Computed values

| Crystal | Method | Remark | Shortest Hf–Te bond length, charge state -1 [angstrom] | q_Bader(Hf), charge state -1 [e] | Shortest Hf–Te bond length, charge state -2 [angstrom] | q_Bader(Hf), charge state -2 [e] |
|---|---|---|---|---|---|---|
| hafnium atom replacing molybdenum next to a missing tellurium atom in a free-standing 2H-MoTe₂ monolayer | HSE | such sites, shapes and spins missed their lab check | 2.79 | 1.61 | 2.81 | 1.63 |